## Hf$_{2}$NbN$_{3}$ (Immm, no. 71), on the lattice of Ti2NbN3
DFT (PBEsol) results
electronic density of states near the Fermi level (within about 0.2 eV): 0.280 states/eV per atom

## Ta$_{3}$Ga (Cmmm, no. 65)
DFT (PBE) results
electronic density of states near the Fermi level (within about 0.2 eV): 0.908 states/eV per atom
Fermi-surface average of v$_{F}$: 4.084 10⁵ m/s

## ordered Ta$_{0.5}$Nb$_{0.5}$N (Pmma, no. 51), +1% uniaxial strain along [010], other dimensions held
r2SCAN meta-GGA results
electronic density of states near the Fermi level (within about 0.2 eV): 0.165 states/eV per atom
strain energy E$_{s}$: 2.029 meV per atom
stress along the uniaxial loading direction (positive for tension): 6.277 GPa

## MnPd$_{2}$As (Fm$\bar{3}$m, no. 225)
PBE+D2 results
electronic density of states near the Fermi level (within about 0.2 eV): 0.371 states/eV per atom
Fermi-surface average of v$_{F}$: 5.663 10⁵ m/s
spin polarization near the Fermi level: 10.12 %
largest on-site spin moment: 3.886 μ_B